Mg2In8Bi in P4/mmm; r2SCAN meta-GGA; d_NN(Mg–In): 3.21 Å; nearest-neighbour In–In distance: 3.22 Å; d_NN(In–Bi): 3.26 Å
Cu-Au compound Cu₄Au₃ in #139; r2SCAN meta-GGA; nearest-neighbour Cu–Cu distance: 2.49 Å; d_NN(Cu–Au): 2.65 Å